compound, theory, remark, E_seg relative to the same defect in bulk TiN (negative = bound) [eV]
diffusion of the Ti vacancy along the Σ5 (310)[001] symmetric tilt grain boundary in rock-salt TiN, PBEsol, not checked against measurements, -0.34